DFT results

According to PET-OMAD-S (machine-learned potential), Zr2V2Ge3 (C2/m) has a formation energy of -0.42 eV/atom.

At the HSE06 hybrid DFT level, calcium phosphide (Ca3P2) (P63/mmc) shows a volume of 30.8 Å³/atom.

At the PET-OMat-S (machine-learned potential) level, CoAgAl (P3m1) shows a formation energy of 0.07 eV/atom.

At the GW (G0W0 from r2SCAN) level, ordered MgTe0.2Se0.8 (Immm) (-1% biaxial strain in the (100) plane) shows a calculated band gap of 2.17 eV.